Computed values

Within DFT-HSE06, Cs2Se4S (space group P-1, #2) is found to have a theoretical E_g of 1.46 eV.
ZrNiIn2 (space group Cmcm) was studied in DFT-r2SCAN, where its 4d-projected electron count per Zr site in the occupied bands equals 3.1, its occupied Zr 4d band centre relative to E_F equals -2.12 eV, its 3d-projected electron count per Ni site in the occupied bands equals 8.9, its occupied Ni 3d band centre relative to E_F equals -2.16 eV, its 5s-projected electron count per In site in the occupied bands equals 1.0 and its occupied In 5s band centre relative to E_F equals -6.63 eV.